Computed values

## c-boron nitride, carbon atom occupying a nitrogen lattice site next to a carbon atom occupying a nitrogen lattice site, charge -1, spin 1/2, about C2v symmetry, nucleus: B with 2 N at 1.55 Å and 2 C at 1.62 Å, 1.62 Å from the atom with the most spin
r2SCAN on HSE06 geometries results
remark: in a test radical the isotropic part was over 25% off the all-electron value
isotropic ¹¹B hyperfine coupling a: -12.3 MHz
axial ¹¹B hyperfine coupling b (A∥ = a + 2b): 15.4 MHz